Simulation summary

Within PBEsol, the band of the O-H stretch of weakly hydrogen-bonded OH bonded to Si (the lower in wavenumber of 2 such; 2 modes per cell) at the reacting site after the step O-H* + RuCpEt(CO)2 → O-Ru(C5H5)(CO)2* + C2H6 on OH-terminated α-cristobalite SiO2(101) with 4.9 single Si-OH groups per nm² (cell area 1.6 nm²) (remark: the product may have lower forms) is found to have a mean length of the stretching bonds of 0.979 Å.